First-principles data

TiSi (Pnma), antisite disorder, long-range order parameter 0.50, where 1 is ordered and 0 random, begun with parallel moments by DFT-PBEsol (remark: the lattice partly rebuilt itself on relaxing; a cell changed shape, which a film might not allow; relaxed without spin) -> density of states at the Fermi level 0.70 states/(eV atom), E − E_perfect per atom 0.366 eV per atom
monoclinic hafnium oxide, point defect P_i, 1×10²⁰ cm⁻³ of defects in the +3 charge state, neglecting phonon-carrier scattering by r²SCAN + T-matrix and Boltzmann transport (remark: this method missed its lab check on dopants that give free carriers; the defect's scattering is probably a little low; the host's anharmonic force constants fit less well than usual) -> mean defect scattering rate of 1.5 THz phonons 6.8 ns⁻¹, mean defect scattering rate of 2 THz phonons 25 ns⁻¹, mean defect scattering rate of 3 THz phonons 110 ns⁻¹, mean defect scattering rate of 4 THz phonons 150 ns⁻¹, mean defect scattering rate of 6 THz phonons 160 ns⁻¹, mean defect scattering rate of 8 THz phonons 200 ns⁻¹
the gas-phase dissociation Ru(CO)4(PH3)⁻ (in loosely held pieces) → Ru(CO)3(PH3)⁻ + CO by ωB97M-V//ωB97X-D3(BJ) (remark: not checked against measurements) -> energy of dissociation at 0 K 0.62 eV
CHOH on CH3C-precovered Ir(111) (5.8 CH3C/nm²), 1.03 nm² surface supercell by RPBE//rev-vdW-DF2 (remark: the same calculation in rev-vdW-DF2 missed its lab check on clean surfaces) -> E_form (ref. CH4(g), H2O(g), H2(g)) 2.16 eV, adsorption energy penalty vs. the clean surface (positive = weaker binding) 0.61 eV
amorphous In-Zn oxide (In:Zn = 1:5), In atom (bonded to 5 O; to 6 O without the defect; 2.67 Å from the defect) at an O vacancy (charge +2; the missing O was bonded to 2 In and 2 Zn; nearest metals Zn at 2.3 Å, Zn at 2.4 Å, In at 2.4 Å, In at 2.7 Å and Zn at 2.9 Å) by HSE06 on r²SCAN geometries (remark: such values missed their lab check, which had only other elements; a learned potential made the glass) -> ¹¹⁵In NMR quadrupolar coupling parameter C_Q 289 MHz
Al8SbAs7 (F-43m), interstitial F, an ordered alloy by DFT (r2SCAN) -> QTAIM charge of the F atom with the defect in the +1 charge state -0.90 e, QTAIM charge of the F atom with the defect in the -1 charge state -1.01 e
gas-phase abstraction from B(CH3)3 by atomic fluorine to form B(CH2)(CH3)2 and HF by PW6B95-D3(BJ)//ωB97X-D3(BJ) -> ΔrH(298 K) -159.8 kJ/mol
amorphous In-Ga-Zn oxide (In:Ga:Zn = 1:4:1), O atom (bonded to 1 In and 2 Ga; 3.68 Å from the defect) at interstitial H (charge -1; as a hydroxyl; nearest metals Ga at 2.2 Å, Ga at 2.7 Å, Ga at 2.7 Å, Ga at 2.8 Å and In at 3.0 Å) by DFT (r2SCAN) (remark: not checked against measurements; a learned potential made the glass; metals trap two of the electrons, and in HSE06 such forms are almost never as stable as charge +1; includes a lasting rearrangement of the glass; without the cell's charged background, about 0.2 eV higher per unit of positive charge; with the core hole its sign may differ) -> initial-state contribution to the O 1s binding energy shift from the average over O atoms in the defect-free film -0.16 eV, initial-state O 1s core-level binding energy shift relative to the same atom in the defect-free structure 0.05 eV
TiN (Fm-3m), cleavage through a sheet of Si on Ti sites in the (100) plane, 2.79 Si per nm² or 1 per 4 primitive cells of the plane, neutral cell, cut between atomic planes 2.12 Å apart, with Ti and N outermost on both sides by r²SCAN+rVV10 on r²SCAN geometries (remark: not checked against measurements) -> change in relaxed ideal work of fracture per Si atom (energy at the new surface minus that in the bulk, negative if embrittling) 0.06 eV, relative change in relaxed cleavage energy compared with the pristine crystal 0.8 %, energy per unit cross-sectional area to cleave into two relaxed surfaces 3.61 J/m²
gaseous Cr(CO)4(N2), name: tetracarbonyl(dinitrogen)chromium by ωB97M-V//ωB97X-D3(BJ) -> Cr 3d character of the added electron's orbital in the geometry-optimised anion 33 %, C 2p character of the added electron's orbital in the geometry-optimised anion 29 %, N 2p character of the added electron's orbital in the geometry-optimised anion 15 %, O 2p character of the added electron's orbital in the geometry-optimised anion 12 %, portion of the geometry-optimised anion's extra-electron orbital falling outside the shells occupied in the free atoms 6 %, r_rms of the extra electron's orbital in the relaxed anion 2.0 angstrom
short-circuited VN(111)/Hf0.5Zr0.5O2(001)/VN(111) capacitor with a polar Pca2_1 film and V-terminated electrodes, 8 cation planes thick, ordered alloy, rock-salt VN strained to fit the film, abrupt single-domain model, polarization counted from cubic fluorite, polarized from bottom to top, with one O moved from the film's outermost layer into the electrode at the top interface, one per 79 Å², neutral cell, planes counted from the interface that the polarization points away from by r²SCAN+rVV10 (remark: not checked against measurements; an electrode reconstructed; the vacancy moved or changed its form; the defect may be spread over several sites) -> PDOS of cation plane 7 at the Fermi level 0.0079 per eV per cation, PDOS of cation plane 8 at the Fermi level 0.14 per eV per cation
clean Al(111) surface, N atom (bonded to N, and to 3 Al of the surface) of intact adsorbed N2O, coverage 0.91 × 10¹⁴ cm⁻² by RPBE ΔSCF on r²SCAN+rVV10 geometries (remark: its lab check passed, but had no case like this; at best metastable, as a reacted form is lower) -> binding energy of the N 1s photoemission line (zero at the Fermi level, calibrated using one measured line) 397.94 eV
dimolybdenum carbide (Pbcn, orthorhombic), chlorine trapped by the carbon vacancy, Cl in 6-fold Mo coordination by PBEsol on rescaled r²SCAN geometries (remark: not checked against measurements; the lowest interstitial has a host atom off its site, which may take a high barrier to reach; in the undisturbed crystal it would dissolve less, bind to vacancies more strongly and perhaps move faster) -> Eb of interstitial Cl to the vacancy (no ZPE, Eb > 0 for attraction) 1.61 eV, trapping energy of interstitial chlorine at the vacancy (positive if trapping is favourable, including r2SCAN zero-point energy) 1.61 eV
bare cubic TaN(100), distorted, surface Ta atom (bonded to 3 N, and to O of the adsorbate; 0.1 Å above the adsorbate-free surface's top heavy atom) beside adsorbed atomic O, coverage 0.65 per nm² by RPBE ΔSCF on r²SCAN+rVV10 geometries (remark: its lab check passed, but had no case like this; the thin slab distorts; the surface is metastable, as it has a lower form; a lower magnetic state wasn't used; the slab is probably too thin, so it may be 0.4 eV off; a bond of the surface opens) -> XPS chemical shift of Ta 4f7/2 from the substrate component 0.13 eV
reaction Al(CH3)I* → Al(CH3)* + I* on Al-terminated D023-ZrAl3(110) by harmonic transition-state theory on optB88-vdW//rev-vdW-DF2 (remark: the same calculation in rev-vdW-DF2 missed its lab check on barriers; no saddle was found on the path) -> log10 of the site-normalized backward rate constant in s⁻¹ at unit coverages, 300 °C 11.3
indium gallium oxide (amorphous, 1 In per 2 Ga), Ga atom (neighbours O at 1.86, 1.91, 2.10 and 2.22 Å; H at 1.55 Å; nearest metal Ga at 2.90 Å; 1.55 Å from the defect) at an O vacancy holding two H (charge +2; as one H on metal and a hydroxyl; the missing O was bonded to 2 In and 1 Ga; nearest metals Ga at 1.9 Å, In at 2.7 Å, Ga at 3.0 Å, Ga at 3.2 Å and In at 3.4 Å) by DFT (r2SCAN) (remark: such values missed their lab check; a learned potential made the glass) -> ⁷¹Ga C_Q -37.4 MHz, η (EFG) 0.54
monoclinic (P21/c) HfO2 with V on 12.5% of cation sites and N on 6.25% of anion sites, no applied stress, one SQS realization with cell contents Hf28V4O60N4 by hybrid DFT (HSE06) -> mean static k value at fixed strain 18.9, lowest principal static κ at fixed strain 16.8, intermediate principal static dielectric constant (strain-clamped) 19.5, highest principal static k value at fixed strain 20.6
MgO (Fm-3m), Ag on Mg's site, charge -1, atom: O with 5 Mg at 1.95 to 2.10 Å and 1 Ag at 2.31 Å, 2.3 Å from the defect by HSE06 ΔSCF on r²SCAN geometries (remark: such values missed their lab check) -> O 1s core-level shift relative to the perfect crystal -0.93 eV
N-decorated O vacancy near the interface of amorphous SiO2 on amorphous InGaZnO4, depth in a-InGaZnO4 = 3.1 Å, relative to interface 2 by hybrid DFT (HSE06) (remark: one site in one model; the glass itself may hold the carrier; the passivant doesn't stay bonded at the defect; includes a wider rearrangement of the stack; an unsure charge correction; its depth differs with its charge; this method missed its lab check) -> Et − Ev (+5/0), a-InGaZnO4 1.94 eV, Et − Ev (+5/-1), a-InGaZnO4 1.93 eV
SiH2I2 adsorbed on Co/Si-terminated CoSi(100) precovered with 1.3 iPr-amd per nm², 1.56 nm² cell, iPr-amd: N,N'-diisopropylacetamidinate by RPBE//rev-vdW-DF2 (remark: the same calculation in rev-vdW-DF2 missed its lab check on clean surfaces; an adsorbate has partly split; an adsorbed state may be short-lived; it may split as it lands; the clean surface's cell may differ in width) -> adsorption energy penalty vs. the clean surface (positive = weaker binding) 1.02 eV
gaseous Pd(OH)(hfac), name: (hexafluoroacetylacetonato)(hydroxo)palladium by ωB97X-D3(BJ) -> minimum Pd–O distance between central atom and ligand 1.875 angstrom, maximum Pd–O distance (central atom to ligand) 2.022 angstrom, smallest oxygen–palladium–oxygen angle 93 °, maximum O–Pd–O valence angle 172 °
a bilayer of PtSSe (S-Pt-Se from the bottom) on SnS2 in AbC AcB stacking, sites lettered from the bottom, anions in capitals, strained to a common lattice by rev-vdW-DF2 (remark: not checked against measurements) -> calculated Eg 0.88 eV
layered hexagonal (held flat) GaN with Sr on 4.17% of the cation sites and Hf on 4.17% of the cation sites, stress-free, one quasi-random Ga44Sr2Hf2N48 cell by HSE06 on r²SCAN+rVV10 geometries (remark: this method missed its lab check) -> calculated Eg (counting any defect levels) 2.53 eV
gas-phase ion-pair formation e⁻ + Mg(NHMe)(NEtMe) → Mg(NHMe)⁻ + NEtMe⁺ (rearranged) + e⁻ by CCSD(T)//ωB97X-D3(BJ) (remark: not checked against measurements) -> thermodynamic energy threshold E_thr at 0 K 7.15 eV
OH-terminated α-cristobalite SiO2(101) with 4.9 single Si-OH groups per nm², band of the O-H stretch of OH bonded to B and Hf (mixed with the O-H stretch of weakly hydrogen-bonded OH bonded to Si; one mode per cell) at the reacting site after the step B-O-H* + HfCl4 → B-O-HfCl3* + HCl (earlier: BCl3 binds at O-H and loses Cl as HCl, then H2O replaces the grafted group's Cl with OH, releasing HCl (twice)), 1.6 nm² supercell by r²SCAN+rVV10 (remark: such values missed their lab check in r2SCAN+rVV10; the product may have lower forms; rough for a hydrogen-bonded group) -> anharmonic vibrational frequency in the Morse approximation 3577 cm⁻¹
a single O adatom on Au(111) by transition-state theory on r²SCAN+rVV10 (remark: this method missed its lab check on barriers) -> adatom hop rate per path along the easy diffusion direction at 25 °C 13000 s⁻¹, adatom hop rate per path along the easy diffusion direction at 100 °C 740000 s⁻¹, adatom hop rate per path along the easy diffusion direction at 250 °C 7.5e+07 s⁻¹, adatom hop rate per path along the easy diffusion direction at 400 °C 9.8e+08 s⁻¹
diniobium nitride (P-31m, trigonal), point defect Sn_Nb by PBEsol on r²SCAN geometries (remark: not checked against measurements) -> dissolution energy of Sn with elemental bulk Sn and Nb as reference states 3.13 eV
monoclinic HfO2(001) sandwiched between Ti3AlC(001) electrodes, Hf atom (bonded to 1 H at 2.01 Å and 5 O at 2.04 to 2.37 Å; bonded to the added H; 2.9 Å into the monoclinic HfO2(001) from the electrode's outer plane) at H on O's site (1.6 Å into the monoclinic HfO2(001) from the electrode's outer plane) in a stack by LAK ΔSCF on r²SCAN geometries (remark: atoms' shifts narrowly missed their lab check; one small model of the interface; the stack's own moments are left out; without the defect, a final state screened by an electron from the metal, up to 1 eV under the poorly screened one; a final state screened by an electron from the metal, up to 1 eV under the poorly screened one; the frozen core made Hf's shifts 21% too large in test molecules) -> Hf 4f core-level shift relative to the same atom in the defect-free structure -0.64 eV
gallium zinc oxide (amorphous, 2 Ga per 1 Zn), O atom (bonded to 1 Ga and 2 Zn; 2.66 Å from the defect) at an O vacancy (charge +2; the missing O was bonded to 2 Ga and 1 Zn; nearest metals Zn at 1.8 Å, Ga at 2.1 Å, Ga at 2.6 Å, Zn at 3.0 Å and Ga at 3.3 Å) by DFT (r2SCAN) (remark: such values missed their lab check; a learned potential made the glass) -> ¹⁷O NMR quadrupolar coupling parameter C_Q 4.98 MHz, η (EFG) 0.42
monoclinic zirconia, Hf_Zr-Ga_Zr pair, charge 0, spin 1/2, about C1 symmetry, nucleus: O with 1 Ga at 2.17 Å and 2 Zr at 2.28 to 2.29 Å, with the most spin by hybrid DFT (HSE06) (remark: a lower, rearranged state exists) -> ¹⁷O A-tensor eigenvalue of smallest magnitude 80.1 MHz, ¹⁷O principal hyperfine coupling constant (middle by magnitude) 82.3 MHz, largest-magnitude principal value of the ¹⁷O hyperfine tensor -307 MHz, core contribution to the ¹⁷O Fermi contact term 111 MHz
freestanding Hf0.5Zr0.5O2 membrane with (101) faces and 6 cation layers, derived from the polar oIII polymorph (Pca2_1), polar axis [001], Hf planes alternating with Zr planes, 1×2 cell, 1 × (O²⁻ adsorbed on the + face, O²⁻ removed from the − face) per 74 Å² cell by r²SCAN+rVV10 (remark: not checked against measurements) -> E_vac at the face with positive polarisation charge referenced to E_vac at the face with negative polarisation charge 0.35 eV
rhombohedral perovskite lanthanum aluminate, point defect Ru_i, chemical potentials referenced to the elemental phases by hybrid DFT (HSE06) (remark: a lower state may be missing; a hybrid suits this metal reservoir poorly; not checked against measurements) -> formation energy ΔEf with the Fermi level at the center of the bandgap 6.60 eV, lowest-formation-energy charge state at midgap 1 e, formation energy at the VBM for charge state +4 -0.01 eV, formation energy at the VBM for charge state +3 0.74 eV, formation energy at the VBM for charge state +2 1.92 eV, formation energy at the VBM for charge state +1 3.86 eV